WHfO4 [P4/nbm] | GGA-PBEsol | ΔHf: -2.51 eV per atom
Sr2PtI [P21/m] | HSE06 hybrid DFT | electronic DOS in a window of about ±0.2 eV centered on the Fermi energy: 0.296 states/eV per atom
Rb2TlCl5 [I4mm] | HSE06 hybrid DFT | theoretical density: 3.208 g/cc | mean nearest-neighbor separation: 2.759 Å | unit cell dimension a: 7.778 Å | c lattice constant: 9.455 Å | average of the 10 shortest interatomic distances from the Rb site: 3.692 Å
MgLaYO4 [Aem2] | MACE-MPA-0 (machine-learned potential) | lowest q = 0 optical phonon frequency ν_opt (minus sign if imaginary): -137.4 cm⁻¹
In2BiP [P-4m2] | PBEsol+D3 | calculated band gap: 0.00 eV
BaSrLaTaO6 [Cm], uniaxially strained by +1.5% along [001] | r2SCAN meta-GGA | strain energy: 1.815 meV per atom | tension-positive uniaxial stress: 2.596 GPa
Pt5Al [P4/mmm] | GGA-PBEsol | stiffness matrix element C33: 331.1 GPa | stiffness matrix element C44: 83.21 GPa | ν (Hill average): 0.374 | vL (polycrystal): 4.330 km/s | aggregate shear-wave velocity VS: 1.944 km/s | Debye temperature (elastic): 266.4 K
Cd3HgS2Te2 [Pmm2] | LMBJ | electron effective mass m*: 0.16 m_e
YHfPt6 [Cmmm], Cmmm order | BEEF-vdW (remark: doubtful: it includes the strain energy of another functional's geometry) | ΔHf: -1.03 eV per atom
Pd3Al5 [Pmmm], on the lattice of Ag3Al5 | PBEsol+DMFT | largest long-lived d-shell local moment in the paramagnetic state: 0.023 μ_B | largest equal-time local magnetic moment of any d shell: 0.715 μ_B | QP mass enhancement: 1.010
MnFe2Pt2Ni5 [P4/mmm] | GGA-PBEsol | electronic DOS in a window of about ±0.2 eV centered on the Fermi energy: 1.283 states/eV per atom | spin polarization near EF: -24.50 % | largest atomic spin magnetic moment: 3.141 μ_B
Y4Hf3Si3O18 [Cm], on the lattice of Y4Hf3Ti3O18 | GGA-PBEsol | calculated band gap: 3.55 eV
NbZnI4 [C2/m] | vdW-DF-cx | ΔHf: -0.75 eV per atom
AgPSe [Pnma], (001) in-plane biaxial strain of -1.6% | GGA-PBEsol | V/N: 21.7 Å3/atom
InSbSeTe2 [R3m] | HSE06+D3(BJ) | calculated smallest direct gap: 0.598 eV | optical transition energy (median): 2.665 eV
C7H3F2P [P21/m] | DFT-LDA | calculated band gap: 2.49 eV
Fe7Ru [Fm-3m] | GGA-PBEsol | stiffness matrix element C44: 233.1 GPa | largest atomic spin magnetic moment: 1.815 μ_B | ν (Hill average): 0.301
TiMnAu6 [P4/mmm] | BEEF-vdW | ΔHf: -0.07 eV per atom
Cd3Hg2SeTe4 [R3m] | HSE06 hybrid DFT | calculated smallest direct gap: 0.644 eV
SnTe2 [Pa-3], under biaxial strain of +3% in the (111) plane, other dimensions fixed | PET-OMat-S (machine-learned potential) | strain energy: 13.03 meV per atom | half-trace of the in-plane stress tensor (compression negative): 1.768 GPa
Zr5WZn2 [I4/mmm], lattice fixed to that of Ti5WZn2 | HSE06 hybrid DFT | electronic DOS in a window of about ±0.2 eV centered on the Fermi energy: 0.723 states/eV per atom
Mn5Ga2Al [I4/mmm] | MACE-MPA-0 (machine-learned potential) (remark: not the ground state) | V/N: 13.2 Å3/atom
Ti2TaMoGe2 [Pmc21] | GGA-PBEsol | electronic DOS in a window of about ±0.4 eV centered on the Fermi energy: 0.398 states/eV per atom
Co2PdNi9 [P4/mmm] | r2SCAN meta-GGA | magnetic moment: 0.89 μB per atom
Pt3Zn4 [R-3m] | AM05 (remark: doubtful: it includes the strain energy of another functional's geometry) | ΔHf: -0.42 eV per atom
Ti5WRu4 [P4/mmm], at 4 GPa | r2SCAN meta-GGA | unit cell dimension a: 3.060 Å | c lattice constant: 15.50 Å | theoretical density: 9.468 g/cc | mean nearest-neighbor separation: 2.650 Å | shortest W–neighbor distance in the first coordination shell: 2.710 Å | longest W bond length in the first coordination shell: 3.185 Å
Li2MgHgN2 [R3m] | GGA-PBEsol | theoretical density: 6.351 g/cc | mean nearest-neighbor separation: 2.175 Å | unit cell dimension a: 3.597 Å | c lattice constant: 18.68 Å | average of the 10 shortest interatomic distances from the Hg site: 2.506 Å
GeNiSi [Pnma] | PET-OMat-S (machine-learned potential) | GH: 45.76 GPa | E_VRH: 121.7 GPa | ν (Hill average): 0.330 | vL (polycrystal): 5.409 km/s | aggregate shear-wave velocity VS: 2.727 km/s | Debye temperature (elastic): 374.7 K
Mn2CoPd3 [Cmmm] | GGA-PBEsol | V/N: 13.6 Å3/atom
Cs2LiCrH6 [P-3m1], collinear AFM, moments changing sign from one (10-10) plane to the next | revTPSS (remark: doubtful: it includes the strain energy of another functional's geometry) | energy referenced to the state obtained from a ferromagnetic (FM) initial guess: -3.57 meV per Cr atom
CaY2ZrO6 [R3] | HSE06 hybrid DFT | electron effective mass m*: 0.63 m_e
Ba4Ta2O9 [P63/m], at a pressure of 8 GPa | LC-ωPBE | calculated smallest direct gap: 11.28 eV